Calculated properties

Q: What does r²SCAN give for ordered NiP0.5As0.5 [Amm2] (Amm2 order with 61% unlike pairs) (remark: doubtful: it includes the strain energy of another functional's geometry)?
A: The relative energy taking the Amm2 atomic ordering with 39% unlike-species pairs as zero is 15.30 meV/atom.